Calculated properties

| compound | symmetry | functional | result |
|---|---|---|---|
| Zr<sub>2</sub>VC<sub>3</sub> | P4/mmm | DFT (r2SCAN) | density of states within about 0.4 eV of the Fermi level 0.371 states/eV per atom |
| LaGaTe<sub>2</sub> | Pmc2<sub>1</sub> | DFT (r2SCAN) | formation energy -1.28 eV per atom |